Simulation summary

compound & system & functional & remark & Bader charge of Ni (ground state) [e] & Bader charge of Ni (with the core hole, counting its charge) [e] \\
\hline
clean NiSi(010) surface (indexed in Pnma with b as the shortest axis) & surface Ni atom (bonded to 6 Si, and to Zn of the adsorbate; 1.3 Å below the adsorbate-free surface's top heavy atom) beside reacted ZnMe2 (split into CH3Zn (on Ni and Si) and CH3 (on Si)), coverage = 0.89/nm2 & r2SCAN on r2SCAN+rVV10 geometries & the thin slab distorts; the surface is metastable, as it has a lower form; other products may be lower & -0.42 & -0.04 \\
bare NiAl(110) & surface Ni atom (bonded to 6 Al and 3 Ni, and to N of the adsorbate; level with the adsorbate-free surface's top heavy atom) beside reacted N2O (split into N2 (on Ni) and O (on Al and Ni)), coverage 1.08 per nm² & r2SCAN on r2SCAN+rVV10 geometries & other products may be lower & -1.07 & -0.43 \\